First-principles data

[PBEsol] Zr3C2N (space group No. 164): wavenumber of the lowest-lying optical phonon at the Brillouin zone centre (negative if imaginary) = 143.7 cm^-1, basal-plane ρ_e-ph at 300 K = 10.27 micro-ohm cm, c-axis electron-phonon resistivity at 300 K = 15.88 micro-ohm cm, electron-phonon coupling constant λ = 0.303, electron mean free path λ (300 K) = 13.98 nm
[HSE06+D3] tin zinc oxide Sn3ZnO4 (space group No. 38), (001) in-plane biaxial strain of -3%: wavenumber of the lowest-lying optical phonon at the Brillouin zone centre (negative if imaginary) = 80.45 cm^-1
[PBEsol] yttrium tin nitride Y2SnN2 (space group No. 139): wavenumber of the lowest-lying optical phonon at the Brillouin zone centre (negative if imaginary) = 71.80 cm^-1, basal-plane ρ_e-ph at 300 K = 11.87 micro-ohm cm, c-axis electron-phonon resistivity at 300 K = 125.3 micro-ohm cm, electron-phonon coupling constant λ = 0.275, electron mean free path λ (300 K) = 14.10 nm
[PET-MAD-S 1.6 (machine-learned potential)] strontium zinc gallium nitride SrZnGaN (space group No. 129): wavenumber of the lowest-lying optical phonon at the Brillouin zone centre (negative if imaginary) = 77.19 cm^-1